Simulation summary

We ran MACE-MPA-0 (machine-learned potential) on CrMo2N3 (P-3m1, no. 164) and found that its bulk elastic modulus is 412 GPa.